Within DFT-r2SCAN, Y5Ta2N5 [I4/mmm] is found to have a net magnetization of 0.00 Bohr magnetons per atom.
Within DFT-r2SCAN, MgZnMoO5 [C2/m] is found to have an E_f of -2.21 eV per atom.